Q: What does PBE give for Fe3Co2Pd (Cmmm) (on the lattice of Fe3Co2Ni)?
A: The calculated bandgap energy is 0.00 eV.